Simulation summary

Calculations on a Zn atom (bonded to 4 O; 2.82 Å from the defect) at an O vacancy holding one H (charge +1; as H on metal; the missing O was bonded to 1 Ga and 2 Zn; nearest metals Ga at 1.8 Å, Zn at 2.1 Å, Zn at 2.8 Å, In at 3.1 Å and Ga at 3.7 Å) in InGaZnO<sub>4</sub> in a low-density amorphous state at 4.75 g/cm³ with r2SCAN meta-GGA (remark: not checked against measurements; a learned potential made the glass; without the cell's charged background, about 0.2 eV higher per unit of positive charge; with the core hole its sign may differ) yield an initial-state Zn 1s binding energy relative to the average for zinc in the defect-free film of -0.01 eV and an initial-state Zn 1s core-level binding energy shift relative to the same atom in the defect-free structure of 0.45 eV.
With r2SCAN meta-GGA, we obtain for a Zn atom (bonded to 4 O; to 3 O without the defect; 3.89 Å from the defect) at interstitial H (charge -1; as a hydroxyl; nearest metals Zn at 2.4 Å, In at 2.5 Å, Zn at 2.6 Å, In at 2.6 Å and Zn at 2.8 Å) in amorphous In-Zn oxide (In:Zn = 1:3) (remark: not checked against measurements; a learned potential made the glass; metals trap two of the electrons, and in HSE06 such forms are almost never as stable as charge +1; includes a lasting rearrangement of the glass; without the cell's charged background, about 0.2 eV higher per unit of positive charge; with the core hole its sign may differ) an initial-state Zn 1s binding energy relative to the average for zinc in the defect-free film of 0.22 eV and an initial-state Zn 1s core-level binding energy shift relative to the same atom in the defect-free structure of -0.33 eV.
With r2SCAN meta-GGA, we obtain for a Zn atom (bonded to 3 O; to 4 O without the defect; 2.35 Å from the defect) at an O vacancy holding one H (charge -1; as H on metal; the missing O was bonded to 2 In and 2 Zn; nearest metals Zn at 1.5 Å, In at 2.1 Å, In at 2.2 Å, Zn at 2.4 Å and In at 3.4 Å) in non-crystalline In–Ga–Zn oxide with [In]:[Ga]:[Zn] = 2:1:1 (remark: not checked against measurements; a learned potential made the glass; it may ionize in a larger cell; metals trap two of the electrons, and in HSE06 such forms are almost never as stable as charge +1; without the cell's charged background, about 0.2 eV higher per unit of positive charge; with the core hole its sign may differ) an initial-state Zn 1s binding energy relative to the average for zinc in the defect-free film of 1.07 eV and an initial-state Zn 1s core-level binding energy shift relative to the same atom in the defect-free structure of 0.88 eV.
With r2SCAN meta-GGA, we obtain for a Zn atom (bonded to 3 O and 1 H; to 4 O without the defect; 1.84 Å from the defect) (the lower in shift of 2 such) at an O vacancy holding one H (charge +1; as H on metal; the missing O was bonded to 1 Ga and 3 Zn; nearest metals Zn at 1.7 Å, Zn at 1.9 Å, Zn at 2.2 Å, Ga at 2.9 Å and Zn at 2.9 Å) in non-crystalline In–Ga–Zn oxide with [In]:[Ga]:[Zn] = 1:3:6 (remark: not checked against measurements; a learned potential made the glass; without the cell's charged background, about 0.2 eV higher per unit of positive charge; with the core hole its sign may differ) an initial-state Zn 1s binding energy relative to the average for zinc in the defect-free film of 0.20 eV and an initial-state Zn 1s core-level binding energy shift relative to the same atom in the defect-free structure of 0.85 eV.
With r2SCAN meta-GGA, we obtain for a Zn atom (bonded to 4 O; 3.76 Å from the defect) at an O vacancy holding one H (charge +1; as H on metal; the missing O was bonded to 3 In; nearest metals In at 2.0 Å, In at 2.3 Å, In at 2.5 Å, Zn at 3.6 Å and In at 3.7 Å) in amorphous In-Ga-Zn oxide (In:Ga:Zn = 3:1:2) (remark: not checked against measurements; a learned potential made the glass; without the cell's charged background, about 0.2 eV higher per unit of positive charge; with the core hole its sign may differ) an initial-state Zn 1s binding energy relative to the average for zinc in the defect-free film of -0.01 eV and an initial-state Zn 1s core-level binding energy shift relative to the same atom in the defect-free structure of 0.16 eV.
With r2SCAN meta-GGA, we obtain for a Zn atom (bonded to 5 O; 3.36 Å from the defect) at interstitial H (charge -1; as H on metal; nearest metals Ga at 1.5 Å, Ga at 2.3 Å, Zn at 2.5 Å, Zn at 3.0 Å and Ga at 3.1 Å) in non-crystalline In–Ga–Zn oxide with [In]:[Ga]:[Zn] = 1:1:4 (remark: not checked against measurements; a learned potential made the glass; usually not the lowest form at this charge; without the cell's charged background, about 0.2 eV higher per unit of positive charge; with the core hole its sign may differ) an initial-state Zn 1s binding energy relative to the average for zinc in the defect-free film of -0.23 eV and an initial-state Zn 1s core-level binding energy shift relative to the same atom in the defect-free structure of -0.10 eV.
With r2SCAN meta-GGA, we obtain for a Zn atom (bonded to 4 O; to 5 O without the defect; 2.77 Å from the defect) at interstitial H (charge +1; as a hydroxyl; nearest metals Zn at 2.3 Å, Ga at 2.5 Å, In at 2.7 Å, Zn at 2.8 Å and Ga at 3.0 Å) in non-crystalline In–Ga–Zn oxide with [In]:[Ga]:[Zn] = 1:2:1 (remark: not checked against measurements; a learned potential made the glass; includes a lasting rearrangement of the glass; without the cell's charged background, about 0.2 eV higher per unit of positive charge; with the core hole its sign may differ) an initial-state Zn 1s binding energy relative to the average for zinc in the defect-free film of 0.22 eV and an initial-state Zn 1s core-level binding energy shift relative to the same atom in the defect-free structure of 0.20 eV.
Calculations on a Zn atom (neighbours O at 1.93, 2.02, 2.10, 2.10 and 2.21 Å; nearest metal Zn at 2.67 Å) in amorphous In-Ga-Zn oxide (In:Ga:Zn = 2:2:1) (defect-free, quenched sample 4) with r2SCAN meta-GGA (remark: not checked against measurements; a learned potential made the glass) yield an initial-state Zn 1s binding energy relative to the average for zinc in the defect-free film of 0.01 eV.
Calculations on a Zn atom (bonded to 4 O and 1 H; to 5 O without the defect; 2.06 Å from the defect) at an O vacancy holding one H (charge +1; as H on metal; the missing O was bonded to 2 In and 2 Zn; nearest metals Zn at 2.0 Å, Zn at 2.1 Å, In at 2.1 Å, In at 2.4 Å and Zn at 3.4 Å) in indium zinc oxide (amorphous, 1 In per 2 Zn) with r2SCAN meta-GGA (remark: not checked against measurements; a learned potential made the glass; without the cell's charged background, about 0.2 eV higher per unit of positive charge; with the core hole its sign may differ) yield an initial-state Zn 1s binding energy relative to the average for zinc in the defect-free film of 0.05 eV and an initial-state Zn 1s core-level binding energy shift relative to the same atom in the defect-free structure of 0.76 eV.
With r2SCAN meta-GGA, we obtain for a Zn atom (bonded to 5 O; to 4 O without the defect; 3.10 Å from the defect) at an O vacancy holding two H (charge +2; as one H on metal and a hydroxyl; the missing O was bonded to 1 In, 1 Ga and 2 Zn; nearest metals Zn at 1.8 Å, Zn at 2.0 Å, Ga at 2.2 Å, In at 2.9 Å and Zn at 3.3 Å) in amorphous In-Ga-Zn oxide (In:Ga:Zn = 2:1:2) (remark: not checked against measurements; a learned potential made the glass; without the cell's charged background, about 0.2 eV higher per unit of positive charge; with the core hole its sign may differ) an initial-state Zn 1s binding energy relative to the average for zinc in the defect-free film of 0.01 eV and an initial-state Zn 1s core-level binding energy shift relative to the same atom in the defect-free structure of 0.07 eV.
With r2SCAN meta-GGA, we obtain for a Zn atom (bonded to 4 O; 3.68 Å from the defect) at an O vacancy (charge 0; the missing O was bonded to 2 Ga and 1 Zn; nearest metals Ga at 1.4 Å, Ga at 1.4 Å, Zn at 2.1 Å, In at 3.1 Å and Zn at 3.2 Å) in non-crystalline In–Ga–Zn oxide with [In]:[Ga]:[Zn] = 1:1:2 (remark: not checked against measurements; a learned potential made the glass; with the core hole its sign may differ) an initial-state Zn 1s binding energy relative to the average for zinc in the defect-free film of -0.06 eV and an initial-state Zn 1s core-level binding energy shift relative to the same atom in the defect-free structure of 0.06 eV.
Calculations on a Zn atom (bonded to 4 O; 2.97 Å from the defect) at interstitial H (charge +1; as a hydroxyl; nearest metals Zn at 2.4 Å, Zn at 2.6 Å, Zn at 2.6 Å, Zn at 3.0 Å and Ga at 3.0 Å) in amorphous Ga-Zn oxide (Ga:Zn = 1:5) with r2SCAN meta-GGA (remark: not checked against measurements; a learned potential made the glass; without the cell's charged background, about 0.2 eV higher per unit of positive charge; with the core hole its sign may differ) yield an initial-state Zn 1s binding energy relative to the average for zinc in the defect-free film of 0.35 eV and an initial-state Zn 1s core-level binding energy shift relative to the same atom in the defect-free structure of 0.12 eV.
Calculations on a Zn atom (bonded to 4 O; 3.15 Å from the defect) at interstitial H (charge +1; as a hydroxyl; nearest metals Zn at 2.5 Å, Zn at 2.5 Å, Zn at 2.7 Å, Zn at 2.9 Å and Zn at 3.2 Å) in amorphous Ga-Zn oxide (Ga:Zn = 1:2) with r2SCAN meta-GGA (remark: not checked against measurements; a learned potential made the glass; includes a lasting rearrangement of the glass; without the cell's charged background, about 0.2 eV higher per unit of positive charge; with the core hole its sign may differ) yield an initial-state Zn 1s binding energy relative to the average for zinc in the defect-free film of 0.05 eV and an initial-state Zn 1s core-level binding energy shift relative to the same atom in the defect-free structure of -0.10 eV.
Calculations on a Zn atom (bonded to 4 O; 2.52 Å from the defect) at interstitial H (charge -1; as H on metal; nearest metals Ga at 1.5 Å, Zn at 2.5 Å, In at 2.5 Å, Ga at 3.0 Å and Zn at 3.4 Å) in amorphous In-Ga-Zn oxide (In:Ga:Zn = 1:3:2) with r2SCAN meta-GGA (remark: not checked against measurements; a learned potential made the glass; usually not the lowest form at this charge; without the cell's charged background, about 0.2 eV higher per unit of positive charge; with the core hole its sign may differ) yield an initial-state Zn 1s binding energy relative to the average for zinc in the defect-free film of -0.21 eV and an initial-state Zn 1s core-level binding energy shift relative to the same atom in the defect-free structure of -0.04 eV.
With r2SCAN meta-GGA, we obtain for a Zn atom (bonded to 4 O; 3.88 Å from the defect) at an O vacancy (charge 0; the missing O was bonded to 1 In and 3 Zn; nearest metals Zn at 1.6 Å, Zn at 1.7 Å, In at 2.2 Å, Zn at 2.6 Å and Zn at 3.1 Å) in amorphous In-Zn oxide (In:Zn = 1:5) (remark: not checked against measurements; a learned potential made the glass; with the core hole its sign may differ) an initial-state Zn 1s binding energy relative to the average for zinc in the defect-free film of -0.13 eV and an initial-state Zn 1s core-level binding energy shift relative to the same atom in the defect-free structure of -0.04 eV.